- Ce4AmO10 (I4/mmm): DFT-r2SCAN magnetic moment 0.3 μB per atom